Computed values

rhombohedral AlF3, substitutional Nb impurity at the Al site (Nb_Al)
functional: r2SCAN with HSE06 band edges
remark: such peaks were too low in GaN
photoluminescence peak energy for radiative recombination of a valence-band hole with the defect in charge state 0: 4.58 eV

monoclinic As2Se3 [C2/m], substitutional Nb impurity at the As site (Nb_As), at the 4i position with 6 Se nearest neighbours at 2.68 Å on average
functional: r2SCAN+rVV10 with HSE06 band edges
remark: a charge may not be stable; such peaks were too low in GaN; this method missed its lab check on levels
photoluminescence peak energy for radiative recombination of a valence-band hole with the defect in charge state +1: 0.45 eV

rhombohedral Bi2Te3 [R-3m], interstitial Fe atom (Fe_i)
functional: r2SCAN+rVV10 with HSE06 band edges
remark: a lower state may be missing; such peaks were too low in GaN; this method missed its lab check on levels
photoluminescence peak energy for radiative recombination of a valence-band hole with the defect in charge state +1: 0.47 eV

cubic Ga7AlAs8 [F-43m], interstitial Mn atom (Mn_i), alloy with ordered site occupancies
functional: r2SCAN with HSE06 band edges
remark: a lower state may be missing; such peaks were too low in GaN
photoluminescence peak energy for radiative recombination of a valence-band hole with the defect in charge state +1: 0.43 eV

tetragonal BaTiO3, substitutional vanadium impurity at the Ba site
functional: r2SCAN with HSE06 band edges
remark: the perfect host is probably unstable at 0 K; such peaks were too low in GaN; this method missed its lab check on levels
photoluminescence peak energy for radiative recombination of a valence-band hole with the defect in charge state +1: 0.89 eV

rocksalt PbSe, interstitial P atom (P_i)
functional: r2SCAN+rVV10 with HSE06 band edges
remark: a lower state may be missing; such peaks were too low in GaN; this method missed its lab check on levels
vertical emission energy for radiative electron capture by the 0 state: 0.25 eV

rhombohedral perovskite LaAlO3, substitutional Pb impurity at the Al site (Pb_Al)
functional: r2SCAN with HSE06 band edges
remark: such peaks were too low in GaN; this method missed its lab check on levels
photoluminescence peak energy for radiative recombination of a valence-band hole with the defect in charge state -1: 2.37 eV

cubic Zn4SeS3 [P-43m], substitutional Ge impurity at the Se site (Ge_Se), alloy with ordered site occupancies
functional: r2SCAN with HSE06 band edges
remark: such peaks were too low in GaN
photoluminescence peak energy for radiative recombination of a valence-band hole with the defect in charge state -1: 1.31 eV

monoclinic InAl7N8 [Cm], interstitial Pd atom (Pd_i), alloy with ordered site occupancies
functional: r2SCAN with HSE06 band edges
remark: a lower state may be missing; such peaks were too low in GaN
vertical emission energy for radiative electron capture by the +1 state: 2.02 eV

Aurivillius-phase SrBi2Ta2O9 [Cmc2_1], substitutional Ce impurity at the Sr site (Ce_Sr)
functional: r2SCAN with HSE06 band edges
remark: such peaks were too low in GaN; not checked against measurements
photoluminescence peak energy for radiative recombination of a valence-band hole with the defect in charge state +1: 1.33 eV

2H-MoSe2 [P6_3/mmc], substitutional Rh impurity at the Mo site (Rh_Mo)
functional: r2SCAN+rVV10 with HSE06 band edges
remark: such peaks were too low in GaN
vertical emission energy for radiative electron capture by the +1 state: 0.81 eV

monoclinic Al7BN8 [Cm], substitutional Ca impurity at the B site (Ca_B), alloy with ordered site occupancies
functional: r2SCAN with HSE06 band edges + a polaron self-interaction correction
remark: such peaks were too low in GaN; this method missed its lab check on levels
vertical emission energy for radiative electron capture by the 0 state: 3.42 eV

Bi3SbTe6 [R-3m], interstitial Cr, an ordered alloy
functional: r2SCAN+rVV10 with HSE06 band edges
remark: a lower state may be missing; a charge may not be stable; such peaks were too low in GaN; this method missed its lab check on levels
vertical emission energy for radiative electron capture by the +2 state: 0.34 eV

rhombohedral Pb2ZrTiO6 [R3m], substitutional Rh impurity at the Pb site (Rh_Pb), at the 3a Wyckoff position with 9 O nearest neighbours, average distance 2.77 Å
functional: r2SCAN with HSE06 band edges
remark: a charge may not be stable; such peaks were too low in GaN
vertical emission energy for radiative electron capture by the 0 state: 1.52 eV

InAl3P4 [P-43m], Ti on Al's site, an ordered alloy
functional: r2SCAN with HSE06 band edges
remark: such peaks were too low in GaN; this method missed its lab check on levels
vertical emission energy for radiative electron capture by the +1 state: 1.08 eV

HfZrO4 [Cmmm], interstitial Au atom (Au_i)
functional: r2SCAN with HSE06 band edges
remark: a lower state may be missing; the carriers may be the host's own; such peaks were too low in GaN
photoluminescence peak energy for radiative recombination of a valence-band hole with the defect in charge state -1: 2.01 eV